DFT (PBE) gives a (010)-oriented TiNbO$_{4}$ surface (space group No. 65) (10.2-Å-thick slab) a density of states within about 0.2 eV of the Fermi level of 0.619 states/eV per atom.
DFT (PBEsol) predicts that a (100)-oriented BaMg$_{2}$Pb$_{2}$ surface (space group No. 129) (4.9-Å-thick slab) has a density of states within about 0.2 eV of the Fermi level of 0.463 states/eV per atom.
DFT (PBE) gives a (100)-oriented rutile iridium oxide surface (9.1-Å-thick slab) a density of states within about 0.2 eV of the Fermi level of 0.767 states/eV per atom.
DFT-LDA predicts that a (11$\bar{2}$0)-cut slab of AuAg (~9 Å thick ({110} of the parent cubic lattice)) has a density of states within about 0.2 eV of the Fermi level of 0.347 states/eV per atom.
RPBE gives a (10$\bar{1}$1)-oriented indium surface (space group No. 166) (5.8-Å-thick slab) (remark: doubtful) a density of states within about 0.2 eV of the Fermi level of 0.664 states/eV per atom.
optB88-vdW predicts that an isolated sheet of Ta$_{3}$S$_{5}$Te (space group No. 8) (2 layers thick) (remark: doubtful) has a density of states within about 0.2 eV of the Fermi level of 0.337 states/eV per atom.
DFT-LDA predicts that hafnium ditelluride (space group No. 164) has a density of states within about 0.2 eV of the Fermi level of 0.312 states/eV per atom and a mean Fermi velocity of 5.603 10⁵ m/s.
rSCAN predicts that rhodium has a density of states within about 0.2 eV of the Fermi level of 1.280 states/eV per atom and a mean Fermi velocity of 6.254 10⁵ m/s.
DFT-LDA predicts that a (110)-cut slab of cobalt disilicide (roughly 8 Å in thickness, outermost Si sites occupied by W) has a density of states within about 0.2 eV of the Fermi level of 1.219 states/eV per atom and a largest spin moment on one atom of 0.000 μB.
r2SCAN meta-GGA predicts that a (0001)-oriented ReFe$_{3}$ surface (space group No. 194) (10.0-Å-thick slab) (remark: doubtful) has a density of states within about 0.2 eV of the Fermi level of 1.165 states/eV per atom.
DFT (PBEsol) gives MnAsO$_{3}$ (space group No. 160) a density of states within about 0.2 eV of the Fermi level of 0.153 states/eV per atom, a spin polarisation near the Fermi level of 100 % and a largest spin moment on one atom of 3.660 μB.
PBE+D3(BJ) predicts that an isolated sheet of HfMoS$_{4}$ (space group No. 6) (2 layers thick) has a density of states within about 0.2 eV of the Fermi level of 0.513 states/eV per atom.